Crystal  Symmetry  System  Method  Result  lab value
CoSiSr  P4/nmm, #129  -  DFT (r2SCAN)  intrinsic resistivity at 300 K 18.1 μΩ-cm  -
KHgP  P63/mmc  -  r2SCAN+rVV10  formation energy -0.39 eV per atom  -
BaK3MgSi  P4/nmm, #129  -  DFT (r2SCAN)  formation energy with respect to competing phases 38 meV per atom; total density of states (TDOS) at E_F 0.51 per eV per atom  -
LaP2Tc2  I4/mmm, #139  -  DFT (r2SCAN)  volume 17.9 Å3/atom  -
CsHg2  Imma  -  r2SCAN+rVV10  solar-weighted absorptance of a planar surface 60 %; −ε_1/ε_2 at 1064 nm 0.26; optical reflectivity at a wavelength of 1064 nm 50 %; daylight transmittance at a film thickness of 10 nm 53 %; reflectivity difference ΔR between polarisations at λ = 1064 nm 18 points  -
Na2Tl  Cmcm  -  DFT (r2SCAN)  calculated band gap E_g 0.00 eV  -
rock-salt SrO  Fm-3m  -  r2SCAN, averaged at 300 K  direction-averaged hole mass 1.41 m_0  -
AuAlSi  F-43m  -  r2SCAN+rVV10  formation energy -0.11 eV per atom  -
Ga5Na3S6  C2/m, #12  -  DFT (r2SCAN)  electronic dielectric constant 5.43; minimum optical phonon frequency at q = 0 -44 cm^-1; highest zone-centre vibrational frequency including the LO shift 364 cm^-1  -
As2HgNa2Sr  Pmc21, #26  -  hybrid DFT (HSE06)  calculated lowest direct bandgap 0.20 eV  -
vacancy-ordered double perovskite Tl2ZrCl6  Fm-3m  -  DFT (r2SCAN)  ρ_calc 4.64 g/cm3; formation energy with respect to competing phases -81 meV per atom; crystal binding energy relative to isolated atoms 3.73 eV per atom  density = 4.65 g/cm³
Ca2Mg2Zn  I4/mmm, #139  wavelength: 250, thickness: 10  PBEsol, from the optical spectrum  ħω_p (Drude) 5.16 eV  -